Calculated properties

## SnGaIr2 [#187]
SCAN+rVV10 results
volume: 17.4 Å³ per atom

## ordered KIn0.5Ga0.5S2 [#5], 1/1 SL
PET-OMat-S (machine-learned potential) results
volume: 34.8 Å³ per atom